Computed values

* an O vacancy near the interface of SiO2 on Si(111), 1.9 Å into the amorphous SiO2 from interface 1, at a site bonded to 2 Si: hybrid DFT (HSE06) (remark: one site in one model; shallow levels aren't counted) equilibrium charge state for any Fermi level position in the Si gap 0.00 e